[PBEsol] MgZnSi₂Sb₃P [P1], [001] axis strained uniaxially by +1.6%: calculated band gap = 0.58 eV